Q: What does r2SCAN+rVV10 give for Sr5As3H (space group No. 193)?
A: The average Bader charge of Sr is 1.37 e, the average Bader charge of As is -2.02 e and the average Bader charge of H is -0.80 e.

Q: What does r²SCAN give for BaSrZn (space group No. 107)?
A: The formation enthalpy is -0.14 eV atom⁻¹.

Task: estimate the r²SCAN result for Co3Ni3Pt (space group No. 176).
Answer: total magnetic moment per atom 1.20 μB/atom

Q: What does r2SCAN+rVV10 give for PbGeTe2 (space group No. 166)?
A: The formation enthalpy is -0.23 eV atom⁻¹.

Q: What does r²SCAN give for CaCu3Si2 (space group C2/m)?
A: The minimum Cu–Si interatomic distance is 2.32 Å and the minimum Ca–Si interatomic distance is 3.06 Å.

Task: estimate the r2SCAN + SOC result for Li2RuH6 (space group Immm).
Answer: r2SCAN E_g w/ SOC 1.26 eV

Task: estimate the r2SCAN+U result for Ba3MnHf2O9 (space group No. 164).
Answer: formation enthalpy -3.32 eV atom⁻¹

Q: What does r2SCAN+U give for MnZr(BO3)2 (space group R-3)?
A: The Mn 3d orbital occupancy per atom is 5.1, the occupied Mn 3d band centre relative to the VBM is -2.03 eV, the Zr 4d orbital occupancy per atom is 1.7, the occupied Zr 4d band centre relative to the VBM is -4.75 eV, the B 2p orbital occupancy per atom is 1.0 and the occupied B 2p band centre relative to the VBM is -5.65 eV.

Q: What does r²SCAN give for Zr2Pt9Au (space group No. 123)?
A: The lightness (L*) is 84, the CIELAB a* (+ red, − green) is -5, the b* is 5 and the chroma C* is 7.

Task: estimate the r2SCAN+U result for Tl2MnF4 (space group No. 139).
Answer: mean Tl Bader volume 28.3 Å³, mean Mn Bader volume 9.4 Å³ and mean F Bader volume 14.2 Å³

Task: estimate the r²SCAN result for TiRhCuIn (space group No. 216).
Answer: mean atomic volume 15.3 Å³/atom

Q: What does r²SCAN give for In7Sn4Bi (space group No. 12)?
A: The real dielectric function ε_1(633 nm) is -33 and the ε_2 at 633 nm is 29.